Calculations on the neutral cesium vacancy (site 1 of 2) in Cs₂BaThS₄ in P2/m (supercell of 32 atoms) with DSH (remark: doubtful) yield a net magnetic moment of the simulation cell (spin only) of 1 μB.